First-principles data

Crystal; Symmetry; System; Functional; DOS near EF (about ±0.2 eV) [states/eV per atom]
(100) tetragonal YPdBC surface; P4/nmm, no. 129; 5.6 Å thick film; r2SCAN+D3(BJ); 0.318